| Crystal | Symmetry | System | Theory | Cleavage energy [J/m2] |
|---|---|---|---|---|
| HfPtSe2Te2 | Pm | sheet, 2 layers | PBE+D3(BJ) | 0.6 |
| Cd1 H2 O2 | P-3m1, trigonal | 2D slab, layer number N = 1 | r²SCAN+rVV10 | 0.6 |